Calculated properties

bare Rh(111) slab, S atom (bonded to H and C, and to 2 Rh of the surface) of intact adsorbed BuSH, adsorbate coverage of 1.01 per nm² by r2SCAN ΔSCF on r2SCAN+rVV10 geometries (remark: its lab check passed, but had no case like this; at best metastable, as a reacted form is lower) => S 2p3/2 binding energy (referenced to the Fermi level, calibrated to one measured line) 164.00 eV
gas-phase reaction TiCpCl3 → TiCpCl2 + Cl by a collision-limit estimate on CCSD(T)//PBE0-D3(BJ) with Lindemann falloff (remark: not checked against measurements) => upper bound on the rate constant as log10(k/s⁻¹), 300 °C, 100 Pa N2 -15.4
Cu(111) (clean surface), reaction C4H9S* + H2O → BuSH + OH* at a full inhibitor layer of butanethiol (bound by BuSH → C4H9S* + ½ H2; 6.1 per nm²), at a gas pressure of 10 Pa, in a 1.48 nm² simulation cell by transition-state theory on optB88-vdW//r2SCAN+rVV10 (remark: r2SCAN+rVV10 missed its lab check on layers' densities and losses) => Arrhenius activation energy for desorption of the gaseous product at 250 °C 0.86 eV, lg(k_des/s⁻¹) for gaseous product desorption, T = 250 °C 10.7
Al(CH3CH(CH3)O)(C2H5)* → Al(CH3CH(CH3)O)* + C2H5* on the Al-terminated Al3Ti(110) surface by RPBE//rev-vdW-DF2 (remark: this method puts whole depositions too far uphill) => reaction energy with each species adsorbed separately 0.70 eV
the gas-phase dissociative ionization e⁻ + CHFClBr → CHClBr + F⁺ + 2 e⁻ by B2GP-PLYP-D3(BJ)//ωB97X-D3(BJ) (remark: this method's mean absolute error is over its lab check's limit) => thermodynamic energy threshold E_thr at 0 K 21.88 eV
(110) face of molybdenum with a half monolayer of atomic oxygen adsorbed in threefold hollow positions (2×1 periodicity), inhibitor layer of (dimethylamino)trimethylsilane (bound by SiMe3(NMe2) → SiC3H9* + C2H6N*), A = 1.82 nm² per cell by r2SCAN+rVV10 (remark: this method missed its lab check on layers' densities and losses; sensitive to the site) => incremental reaction energy per molecule from 0 to 0.6 molecules per nm² -2.20 eV, incremental reaction energy per molecule from 0.6 to 1.1 molecules per nm² -2.14 eV, incremental reaction energy per molecule from 1.1 to 1.7 molecules per nm² -0.64 eV
fluorinated (-111) facet of m-HfO2 carrying 18.3 F per square nanometre, etch step *HfF5 + *O + HF(g) + H2O(g) → *HfF5-F + *O-H + H2O(g) (HF splitting its H-F bond over HfF5 and O, with H2O as the proton's relay), surface area of 1.31 nm² per cell by HSE06-D3(BJ)//r2SCAN+rVV10 (remark: not checked against measurements; the surface is metastable, as it has a lower form) => ΔEco-ads of the two molecules prior to reaction (negative means binding) -1.78 eV
gas-phase reaction cyclo[CH2CH2CH2CH2CHCH] → cyclo[CH2CH2CHCH2CHCH] + H by ωB97M-V//PBE0-D3(BJ) (remark: not checked against measurements) => enthalpy change for the reaction at 298 K 410.9 kJ/mol
gas-phase reaction SiI2 → SiI + I by a collision-limit estimate on PBE0-D3(BJ) (remark: not checked against measurements) => maximum possible log10 k∞ at 200 °C, k∞ in s⁻¹ -14.4, maximum possible log10 k∞ at 300 °C, k∞ in s⁻¹ -9.1, maximum possible log10 k∞ at 400 °C, k∞ in s⁻¹ -5.4
Ni_2 on α-cristobalite SiO2(101) with 4.9 F/nm², most stable configuration found, no reaction with the surface by DFT (PBEsol) (remark: the same calculation in r2SCAN+rVV10 missed its lab check; rests on an intact structure that is metastable against reacting with the surface; the flat form isn't level) => formation energy per metal atom (reference: bulk metal) 3.53 eV, mean adsorption energy per atom relative to free atoms (positive = exothermic) 1.93 eV
interstitial H in amorphous InGaZnO4 of low density (4.75 g/cm³), mean over samples by DD-PBE0 + transition-state theory with r2SCAN prefactors (remark: a learned potential made the glass; the activation energy is too high, to judge by measurements) => log10 D (cm²/s) at 100 °C, q = +1 -22.3, log10 D (cm²/s) at 200 °C, q = +1 -17.9, log10 D (cm²/s) at 300 °C, q = +1 -15.1, log10 D (cm²/s) at 400 °C, q = +1 -13.1
β-trisilicon tetranitride [#176], missing N atom, N site in a shell of 3 Si, mean radius 1.74 Å, charge states 0 and -1 with net moments of 1 μB and 0 μB respectively, the 0 state being metastable by HISS + one-dimensional multiphonon theory with HSE06 coupling (remark: other routes probably dominate; such values missed their lab check badly, and real capture can be far faster) => hole trapping cross-section at 300 K, direct multiphonon mechanism, trap charge -1 before capture 3.9e-23 cm²
Ru(0001) (clean surface), bis(ethylcyclopentadienyl)ruthenium adsorbed on a full inhibitor layer of 2,2,6,6-tetramethyl-3,5-heptanedione (enol) (bound by Hthd → C11H19O2* + ½ H2; 1.9 per nm²), A = 1.57 nm² per cell by rev-vdW-DF2//r2SCAN+rVV10 (remark: not checked against measurements) => non-dissociative adsorption energy (negative if bound) -0.56 eV
the gas-phase insertion AlH(CH3)2 + SiCl2 → AlH(SiCl2CH3)(CH3) by ωB97M-V//ωB97X-D3(BJ) => molar reaction enthalpy ΔrH at T = 298 K -139.3 kJ/mol, reaction Gibbs energy ΔrG at 100 °C and 1 bar -80.0 kJ/mol, reaction Gibbs energy ΔrG at 200 °C and 1 bar -63.5 kJ/mol, reaction Gibbs energy ΔrG at 300 °C and 1 bar -47.1 kJ/mol, reaction Gibbs energy ΔrG at 400 °C and 1 bar -30.7 kJ/mol
C [Fd-3m], interstitial Ti, neutral, 1e20 defects/cm³ by PBEsol (partly with r2SCAN force constants) + T-matrix and Boltzmann transport (remark: the same calculation in r2SCAN missed its lab check; from a small supercell, whose images affect the defect strongly) => reduction in lattice thermal conductivity at 300 K 78 %, thermal resistivity increment ΔW (300 K) 1.6 m K/kW
cubic diindium trioxide, Mg-vacancy pair (Mg(In)–V(O)), charge +1, on the In site with 6 O at 2.13 to 2.23 Å, atom: In with 5 O at 2.09 to 2.15 Å, 2.4 Å from the defect by PBEsol ΔSCF on r2SCAN geometries (remark: such values missed their lab check, which had only other elements) => In 3d XPS chemical shift vs. the equivalent site in the defect-free crystal 0.79 eV, In 3d core-level binding energy shift relative to the average over In sites in the perfect crystal 0.75 eV
bare TiN(100) versus amorphous SiO2 with 4.1 OH per nm², initial uptake of RuO4 after the inhibitor trichloro(propyl)silane (100 Pa; a full layer wherever it stays), p_precursor = 10 Pa by transition-state theory on optB88-vdW//r2SCAN+rVV10 (no better than guessing on published processes) (remark: r2SCAN+rVV10 missed its lab check on sticking probabilities; first steps on ideal surfaces, not a film's selectivity; one patch of a glass that a learned potential made; the limits are for a further step that takes 1 s or no time; the slab has a lower form; this approach missed its lab check on selectivity; uptake on TiN(100) may be too high) => lower limit of log10 of the uptake rate on TiN(100) over that on SiO2 at 150 °C 10.1, lower limit of log10 of the uptake rate on TiN(100) over that on SiO2 at 250 °C 9.0, lower limit of log10 of the uptake rate on TiN(100) over that on SiO2 at 350 °C 8.2, upper-bound log10 uptake-rate ratio TiN(100)/SiO2 at 150 °C 22.2, upper-bound log10 uptake-rate ratio TiN(100)/SiO2 at 250 °C 21.1, upper-bound log10 uptake-rate ratio TiN(100)/SiO2 at 350 °C 20.3
amorphous multicomponent oxide with In, Ga and Zn cations in a mole ratio of 3:1:1, Zn atom (bonded to 4 O; 2.66 Å from the defect) at an O vacancy (charge +2; the missing O was bonded to 1 In and 2 Ga; nearest metals Ga at 2.0 Å, In at 2.1 Å, Ga at 2.3 Å, Zn at 2.7 Å and In at 3.4 Å) by HSE06 on r2SCAN geometries (remark: such values missed their lab check; a learned potential made the glass) => ⁶⁷Zn NQCC (C_Q) -15.7 MHz
first intermediate in the aqueous cleavage of the Si-O bond of Si(OSiH3)(CH3)2-OSiH3 (a cluster model of a low-k organosilicate) by water, 3 further explicit waters, in pure water, associative path; at this point: adduct by B3LYP-D4/C-PCM => Si-O bond distance (bond to the leaving group) 1.812 Å
gaseous AlF3(CO), name: carbonyltrifluoroaluminium by ωB97X-D3(BJ) => stockholder (Hirshfeld) charge on Al 0.65 e, Hirshfeld charge on each F atom -0.30 e, Hirshfeld fragment charge of CO 0.26 e
(110) facet of RhAl, Al/Rh-terminated, with adsorbed Al atoms, in-plane cell area 1.01 nm² by rev-vdW-DF2 (remark: lies above a mixture of thinner and denser layers in rev-vdW-DF2) => work function at a coverage of 5.9 per nm² 4.49 eV, q_Bader per adsorbate (average, 5.9 nm⁻²) 0.69 e, work function at a coverage of 7.9 per nm² 4.49 eV, q_Bader per adsorbate (average, 7.9 nm⁻²) 0.51 e, work function at a coverage of 9.9 per nm² 4.29 eV, q_Bader per adsorbate (average, 9.9 nm⁻²) 0.44 e
Ta(NtBu)(NEt2)3 adsorbed on TiN(111), with a full layer of O in the places of the next N, and H on one O in three, coverage 0.62 per nm², reacted: TaC16H40N4 (with H from the surface, unbound) by r2SCAN+rVV10 (remark: not checked against measurements; an idealized termination; other products may be lower) => E_ads for reactive adsorption from the gas phase (negative if exothermic) -1.94 eV
substoichiometric polar Pca2_1 HfO2 with uncompensated oxygen vacancies occupying 1.56% of the O sublattice, (111) thin film biaxially strained by -2%, Hf32O63 simulation cell by DFT (LDA) (remark: not checked against measurements) => theoretical VBM–CBM gap (counting any defect levels) 1.7 eV
gaseous HfCl2(NMe2)2, name: dichlorobis(dimethylamido)hafnium by B2GP-PLYP-D3(BJ)//ωB97X-D3(BJ) (remark: not checked against measurements) => vertical ionisation energy (VIE) 8.53 eV, adiabatic ionisation energy 7.85 eV, EA (adiabatic) 0.01 eV, E(neutral) − E(anion) at the anion's equilibrium geometry 1.00 eV